Calculated properties

With DFT (r2SCAN), we obtain for CaMg30NbO32 (P4/mmm, No. 123) a field gradient Vzz (Ca) of -3.21 ×10²¹ V/m², a field gradient's asymmetry (Ca) of 0.00, a quadrupole coupling size (Ca) of 3.16 MHz, a highest NQR line (Ca) of 0.678 MHz, a field gradient Vzz (Nb) of -8.38 ×10²¹ V/m² and a field gradient's asymmetry (Nb) of 0.00. With DFT (r2SCAN), we obtain for BaNNbO2 (P4mm, No. 99) a field gradient Vzz (N) of -3.33 ×10²¹ V/m², a field gradient's asymmetry (N) of 0.00, a quadrupole coupling size (N) of 1.65 MHz and a highest NQR line (N) of 1.23 MHz.